Compound, Case, Theory, Remark, Result
bare TiN(100), "Cl atom (bonded to Ti of the surface; one of 2 alike) of reacted GaCl3 (split into ClGa (on Ti) and 2 × Cl (on Ti)), coverage 0.86 per nm²", r2SCAN ΔSCF on r2SCAN+rVV10 geometries, "its lab check passed, but had no case like this; other products may be lower", "Cl 2p3/2 binding energy (referenced to the Fermi level, calibrated to one measured line) 198.47 eV"
F-terminated amorphous HfO2 (6.7 F nm⁻²), "Cl atom (bonded to B, and to Hf of the surface; Cl-B 1.97 Å, Cl-surface Hf 2.62 Å) of intact adsorbed BCl3, coverage 0.84 per nm²", PBEsol ΔSCF on r2SCAN+rVV10 geometries, "its lab check passed, but had no case like this; one small patch, and a learned potential made the glass; the surface is metastable, as it has a lower form", "Cl 2p3/2 core-level binding energy (CLBE, from the surface's pre-adsorption vacuum level, aligned to one measured peak) 205.09 eV"